{"compound": "MgZnO2 (Pmc21) with Ge replacing 6.25% of the Mg atoms, i.e. 1.3×10²¹ Ge atoms per cm³", "system": "ordered alloy supercell, periodic charge-neutral doping, pristine r2SCAN lattice constants, SOC not included", "method": "HSE06 on r2SCAN geometries", "remark": "not checked against measurements; the valence band edge is ill-defined", "theoretical first moment of the second-lowest in-gap impurity band, measured from the VBM [eV]": 1.87, "theoretical bottom of the second-lowest impurity band in the gap above the valence band edge [eV]": 1.73, "theoretical upper edge of the second-lowest in-gap impurity band relative to the VBM [eV]": 1.90, "filled fraction of the second-lowest in-gap dopant band [%]": 100, "fraction on the germanium atom of the second-lowest impurity band in the gap [%]": 34, "Ge-neighbor weight of the next-to-lowest impurity band in the gap [%]": 51}
{"compound": "β-Ga2O3 (C2/m) with P on 8.33% of the Ga sites (3.2×10²¹ cm⁻³)", "system": "periodic array of neutral dopants, site beside 4 O, at the undoped r2SCAN lattice, site symmetry m, no spin-orbit coupling", "method": "LAK on r2SCAN geometries", "remark": "not checked against measurements; another form is close in energy, and other methods may prefer it", "theoretical first moment of the second-lowest in-gap impurity band, measured from the VBM [eV]": 1.84, "theoretical bottom of the second-lowest impurity band in the gap above the valence band edge [eV]": 1.49, "theoretical upper edge of the second-lowest in-gap impurity band relative to the VBM [eV]": 2.05, "filled fraction of the second-lowest in-gap dopant band [%]": 100, "fraction on the phosphorus atom of the second-lowest impurity band in the gap [%]": 32, "P-neighbor weight of the next-to-lowest impurity band in the gap [%]": 27}